## TaPt2Cu intermetallic (space group Pmmm)
PBEsol results
ΔEf: -0.53 eV atom⁻¹

## Pd6Au2CdAg3 intermetallic (space group I4mm)
PBEsol results
ΔEf: -0.12 eV atom⁻¹

## CuInZrSe3 (copper indium zirconium selenide) (space group P2_1/m)
HSE06 results
ΔEf: -0.97 eV atom⁻¹

## SnTe2 (space group I4/mmm)
LDA results
remark: doubtful: it includes the strain energy of another functional's geometry
ΔEf: -0.07 eV atom⁻¹

## Ti2MoNi intermetallic (space group Fm-3m)
HSE06 results
remark: doubtful: it includes the strain energy of another functional's geometry
ΔEf: -0.25 eV atom⁻¹

## Ta2NbC2N (space group Cm)
OFR2 results
remark: doubtful: it includes the strain energy of another functional's geometry
ΔEf: -0.68 eV atom⁻¹

## Ru2Pt intermetallic (space group I4/mmm)
LDA results
remark: doubtful: it includes the strain energy of another functional's geometry
ΔEf: 0.00 eV atom⁻¹

## CuInAl2Ga2O8 (space group Imm2)
MACE-MPA-0 (machine-learned potential) results
ΔEf: -2.14 eV atom⁻¹